DFT results

| formula | system | functional | remark | result |
|---|---|---|---|---|
| Al2O3 (amorphous, 7.2 surface OH per nm²) | Mo atom (in C8H25MoN4; bonded to 4 N, and to O of the surface) of reacted Mo(NMe2)4 (turned into C8H25MoN4 (with H from the slab, on O)), surface concentration Γ = 0.90 nm⁻² | r2SCAN+rVV10 | one small patch, and a learned potential made the glass; the surface is metastable, as it has a lower form; other products may be lower | shortest Mo-N bond distance 1.92 angstrom; longest Mo–N bond 2.25 angstrom; r(Mo_ads–O_surf) 2.16 angstrom; vertical distance above the highest heavy atom of the adsorbate-free surface 1.2 angstrom |
| SiO2(101) (α-cristobalite, single SiOH: 4.9 nm⁻²) | Mo atom (in C6H16MoN3; bonded to 3 N, and to O of the surface) of the adsorbed product of the step O-Mo(NtBu)2(NMe2)* → O-Mo(NtBu)(NMe2)(NH)* + Me2C=CH2 (earlier: Mo(NtBu)2(NMe2)2 binds at O-H and loses NMe2 as HNMe2), surface concentration Γ = 0.61 nm⁻² | r2SCAN+rVV10 | the product may have lower forms | shortest Mo-N bond distance 1.73 angstrom; longest Mo–N bond 1.93 angstrom; r(Mo_ads–O_surf) 1.91 angstrom; vertical distance above the highest heavy atom of the adsorbate-free surface 1.5 angstrom |
| Ru(0001) surface with a 1/4 ML p(2×2) oxygen adlayer in hcp hollow sites | Mo atom (bonded to 4 N, and to O and Ru of the surface) of intact adsorbed Mo(NMe2)4, surface concentration Γ = 0.99 nm⁻² | r2SCAN+rVV10 | partly dissociated, with a bond stretched by over 18% | shortest Mo-N bond distance 1.96 angstrom; longest Mo–N bond 2.35 angstrom; r(Mo_ads–O_surf) 2.15 angstrom; r(Mo_ads–Ru_surf) 2.48 angstrom; vertical distance above the highest heavy atom of the adsorbate-free surface 1.3 angstrom |